compound, space group, theory, G [GPa], Young's modulus E [GPa]
Li10BaMg2, Fmmm, r2SCAN+rVV10, 7, 17
magnesium arsenide (MgAs2), C2/m, r2SCAN+rVV10, 11, 30